Calculated properties

BP [P63/mmc], -1.5% biaxial strain in the (0001) plane / HLE17 / hole effective mass (harmonic mean over directions) 0.487 m₀
Ga3BN2P2 [P3m1] / DFT-PBEsol / density of states within about 0.2 eV of the Fermi energy 0.059 states/eV per atom
Sr2TiBiSe6 [R-3] / DFT-PBEsol (remark: doubtful: the average over energy may be far from the value at the Fermi level itself, and can even change the other way) / density of states within about 0.2 eV of the Fermi energy 0.546 states/eV per atom
PbZrO3 [Amm2] / QSGW / calculated electronic band gap 4.4 eV
2H-NbS2 [P63/mmc], started as trigonal prismatic (2H) / r2SCAN+D3(BJ) / K_0 53 GPa [measured: NbS2 (phase not stated): bulk modulus = 57 GPa]
Ag3Zn2F7 [I4/mmm], at 8 GPa / DFT-r2SCAN / a 3.893 angstrom / unit-cell parameter c 19.44 angstrom / mass density 6.618 g cm⁻³ / average nearest-neighbor distance 2.059 angstrom / minimum first-shell distance around Ag 2.203 angstrom / longest Ag–X distance (X = first-shell neighbor) 2.753 angstrom
TaW2Mo3 [I4/mmm] / PET-MAD-S 1.6 (machine-learned potential) / ΔE_f -0.1 eV atom⁻¹
C4H5BrN2O [P-1], at 4 GPa / r2SCAN+D3(BJ) / frequency of the lowest Γ-point optical mode (negative values denote imaginary frequencies) 52.63 1/cm
Ag2HfSO6 [Fm-3m] / r2SCANh / calculated electronic band gap 3.5 eV
YIn2Ga2N5 [Immm] / DFT-HSE06 / calculated E_g^dir 1.631 eV
TiAgAl3 [P3m1], at 5 GPa / OFR2 / mean atomic volume 17 Å^3/atom
AuGaS2 [I-42d] / vdW-DF2 / mean atomic volume 24 Å^3/atom
IrCu12Ga3 [P4/mmm] / DFT-PBEsol / calculated electronic band gap 0.0 eV
BaLaS2F [P4/nmm] / DFT-PBEsol / mean atomic volume 25 Å^3/atom
Mn6S4SeTe [Cm], +1.5% uniaxial strain along [001], other dimensions held / DFT-HSE06 (remark: not the ground state) / calculated electronic band gap 1.3 eV
VPtGa [Cmcm], -4.5% uniaxial strain along [010] / MACE-MPA-0 (machine-learned potential) / energy relative to the unstrained structure 18.02 meV/atom / uniaxial stress σ (positive in tension) -9.841 GPa